Computed values

r2SCAN+rVV10 predicts that a PdTe2O5(11-2) slab [C2/c] (terminated by O over O and O) has an outward displacement of the outermost O atoms relative to the slab centre of -1.39 angstrom.